Computed values

1. Tl3SCl (C2/m), indium dopant on a thallium site (In_Tl) (next to 3 S), 1 in 18: HSE06 (remark: doubtful: it includes the strain energy of another functional's geometry) energy of substitution -0.02 eV